the dissociation of an isolated MoClBr₃ molecule into MoBr₃ and Cl⁻ upon capture of a free electron was studied in ωB97M-V//ωB97X-D3(BJ) (remark: not checked against measurements), where its thermochemical threshold energy at 0 K equals -0.25 eV.
CaPdSn (space group Pnma) (r2SCAN structure, axes b < a < c) was studied in r2SCAN + Boltzmann transport with a constant mean free path (remark: this method missed its lab check), where its ordinary weak-field Hall coefficient at 295 K (negative if electron-like) (field along a) equals 1.51 ×10⁻¹⁰ m³/C, its ordinary weak-field Hall coefficient at 295 K (negative if electron-like) (field along b) equals -4.01 ×10⁻¹⁰ m³/C, its ordinary weak-field Hall coefficient at 295 K (negative if electron-like) (field along c) equals -4.44 ×10⁻¹⁰ m³/C and its ordinary weak-field Hall coefficient at 295 K (negative if electron-like) (averaged over directions) equals -2.31 ×10⁻¹⁰ m³/C.